Calculated properties

HSE06 on r2SCAN geometries run on a-InGaZnO₄ (cooling rate 270 K/ps), O atom (bonded to 1 Ga and 2 Zn at 1.80 to 1.93 Å), quenched structure 7, no defects (remark: such values missed their lab check; a learned potential made the glass) finished: C_Q(¹⁷O) = 5.75 MHz